tetragonal O2 Rh1 S2 Sr2 [I4/mmm, No. 139] was studied in MACE-MPA-0 (machine-learned potential), where its bulk modulus equals 63 GPa. rhombohedral Cd1 Ni1 Se2 [R3m, No. 160] (ε_biax = +1.6% in the (0001) plane) was studied in DFT (PBE), where its density of states within about 0.2 eV of the Fermi level equals 0.719 states/eV per atom, its mean Fermi velocity equals 3.145 10⁵ m/s, its spin polarisation near the Fermi level equals -23.90 %, its largest spin moment on one atom equals 0.761 μB, its energy relative to the unstrained cell equals 2.463 meV/atom and its mean in-plane stress, positive in tension equals 1.272 GPa. B3 hafnium mononitride was studied in WC, where its density of states within about 0.2 eV of the Fermi level equals 0.316 states/eV per atom. trigonal H2 Mg4 O5 [P-3m1, No. 164] (ε_[1-100] = +0.5%, uniaxial) was studied in DFT-LDA, where its calculated band gap equals 4.17 eV. Within DFT (PBEsol), WAl3 [I4/mmm] is found to have a density of states within about 0.2 eV of the Fermi level of 0.667 states/eV per atom and a mean Fermi velocity of 3.897 10⁵ m/s. rhombohedral Co3 Pd1 Si4 [R3, No. 146] (lattice parameters set to Co3NiSi4 values) was studied in DFT (PBE), where its mean distance to the nearest neighbour equals 2.314 Å and its mean distance from the Pd site to its 13 nearest neighbours equals 2.566 Å. Within PET-OMAD-S (machine-learned potential), trigonal B1 Ga2 In3 N6 [P3m1, No. 156] is found to have an energy of formation of -0.10 eV/atom. A sheet of Ge1 O2 Sn1 was studied in PBE0@PBE, where its ionization energy equals 6.58 eV.